MACE-MPA-0 (machine-learned potential) run on Na₂Li₂TiO₄ (C2/m) (remark: without LO-TO splitting) finished: highest Γ-point phonon frequency = 594 cm^-1
SevenNet-0 (machine-learned potential) run on HfZrCSe (R3m) (remark: without LO-TO splitting) finished: highest Γ-point phonon frequency = 442 cm^-1
DFT (PBEsol) run on LiAlSn₂O₆ (R3) (remark: without LO-TO splitting) finished: highest Γ-point phonon frequency = 690 cm^-1
DFT (PBEsol) run on Sr₂HgMoO₆ (I4/m) (remark: without LO-TO splitting) finished: highest Γ-point phonon frequency = 772 cm^-1
PET-OMat-S (machine-learned potential) run on Heusler MgPd₂In, in the TiPd₂In lattice (remark: without LO-TO splitting) finished: highest Γ-point phonon frequency = 243 cm^-1
SevenNet-0 (machine-learned potential) run on Cs₃Br₂I (P3̄m1) (remark: without LO-TO splitting) finished: highest Γ-point phonon frequency = 73 cm^-1
DFT (PBEsol) run on Sr₂PdAg (P4/mmm) (remark: without LO-TO splitting) finished: highest Γ-point phonon frequency = 145 cm^-1
PET-OMat-S (machine-learned potential) run on Ti3AuN (Pm-3m), +2% biaxial strain in the (001) plane (remark: without LO-TO splitting) finished: highest Γ-point phonon frequency = 667 cm^-1
N12 run on Rb₃BrI₂ (P3̄m1) (remark: without LO-TO splitting) finished: highest Γ-point phonon frequency = 89 cm^-1
r2SCAN meta-GGA run on Fe₂BC (Amm2) (remark: without LO-TO splitting) finished: highest Γ-point phonon frequency = 905 cm^-1
r2SCAN meta-GGA run on NaGaSnS₄ (I4̄) (remark: without LO-TO splitting) finished: highest Γ-point phonon frequency = 369 cm^-1
DFT (PBEsol) run on HfZrTi2As2 (I4mm), at 10 GPa (remark: without LO-TO splitting) finished: highest Γ-point phonon frequency = 386 cm^-1